| crystal | symmetry | system | functional | result |
|---|---|---|---|---|
| TlLaThN2 | I4mm | - | r2SCAN | magnetization M 0.00 μB per atom |
| SnCl2F2 | I4/mmm | (001) surface | r²SCAN+rVV10 | ionization potential (semilocal DFT) 8.46 eV; electron affinity (semilocal DFT) 5.44 eV |